Simulation summary

When the (110) surface of Zr2Pt3Si4 (Cmce) (5.1 Å film) is calculated with r2SCAN, the density of states within about 0.2 eV of the Fermi level is 0.385 states/eV per atom.